Q: What does HISS give for an O vacancy with added 2 H near the interface of SiO2 on Si0.75Ge0.25(110) strained to Si (0.3 Å from interface 1 on the amorphous SiO2 side) (remark: one site in one model; shallow levels aren't counted)?
A: The stable charge state for EF from EV to EC in Si0.75Ge0.25 is 0.00 e.